DFT results

formula & system & theory & remark & result \\
\hline
polar orthorhombic HfO$_{2}$ (No. 29) with 3.12% of the anions replaced by N and 1.56% of the O sites vacant to balance charge & mechanically free, Hf$_{32}$O$_{61}$N$_{2}$ cell, lowest of the unconstrained pathways found for reversing the polarization of 32 formula units & DFT-r2SCAN & not checked against measurements & ferroelectric switching energy barrier 56.6 meV per formula unit \\
Gd-substituted wurtzite GaN (8.33% cation-site substitution) & (0001) epitaxial film, biaxial strain of -1%, alloy modelled by one Ga$_{44}$Gd$_{4}$N$_{48}$ SQS, spatially uniform P reversal passing through hexagonal BN-like layers & DFT (LDA) & not checked against measurements & ferroelectric switching energy barrier 558.2 meV per formula unit; end-point energy difference of the switching path (final minus initial) at fixed dopant arrangement 0.4 meV per formula unit \\
polar orthorhombic HfO$_{2}$ (space group Pca2₁) & (111) film, biaxial strain ε = +2%, uniform switching, tetragonal pathway & r²SCAN+rVV10 & not checked against measurements; the tetragonal structure is no minimum here, so the path may pass by others & ferroelectric switching energy barrier 68.7 meV per formula unit; spontaneous polarisation along c, taken as half the switched charge 48.6 μC/cm²; P$_{s}$ along the film normal 27.7 μC/cm² \\
strontium-doped ZrO$_{2}$ in the polar Pca2_1 phase, Sr on 3.12% of cation sites with compensating V_O on 1.56% of O sites & (111) film, biaxial strain ε = -1%, one Zr$_{31}$SrO$_{63}$ quasirandom cell, lowest-lying unconstrained +P to −P path found, 32 f.u. & r²SCAN+rVV10 & not checked against measurements & ferroelectric switching energy barrier 35.2 meV per formula unit \\
beryllium-doped HfO$_{2}$ in the polar Pca2_1 phase, Be on 6.25% of cation sites with compensating V_O on 3.12% of O sites & zero external stress, one special quasi-random Hf$_{30}$Be$_{2}$O$_{62}$ cell, domain-wall-free switching with interchange of the spacer and polar layers & r²SCAN+rVV10 & not checked against measurements; another path to the same state is lower & ferroelectric switching energy barrier 74.7 meV per formula unit \\
Zn/V co-substituted wurtzite AlN with cation-site fractions of 25% Zn and 12.5% V & zero pressure, single Al$_{30}$Zn$_{12}$V$_{6}$N$_{48}$ SQS realization, uniform (no nucleation or domain walls) switching through the layered hexagonal structure & DFT-PBEsol & not checked against measurements & ferroelectric switching energy barrier 153.2 meV per formula unit; end-point energy difference of the switching path (final minus initial) at fixed dopant arrangement -3.8 meV per formula unit \\
polar orthorhombic (Pca21) HfO2 with Sr on 3.12% of the cation sites and compensating vacancies on 1.56% of the O sites & (001) film at -1% biaxial strain, one quasi-random Hf31SrO63 cell, uniform polarization reversal with oxygen crossing the cation planes, through Pbcm & DFT (LDA) & not checked against measurements & ferroelectric switching energy barrier 152.7 meV per formula unit; end-point energy difference of the switching path (final minus initial) at fixed dopant arrangement -0.2 meV per formula unit; spontaneous polarisation along c, taken as half the switched charge 65.2 μC/cm² \\
Pca2_1 HfO$_{2}$:Si with 6.25% Si on the cation sublattice and 3.12% uncompensated O vacancies on the O sublattice & stress-free, single Hf$_{30}$Si$_{2}$O$_{62}$ special quasirandom structure, lowest-barrier path found without constraints for polarization reversal in 32 formula units & r²SCAN+rVV10 & not checked against measurements; the saddle didn't fully converge; the path passes a structure below both polar states; the saddle is unconfirmed; a path that begins at a vacancy wasn't tried & ferroelectric switching energy barrier 60.1 meV per formula unit \\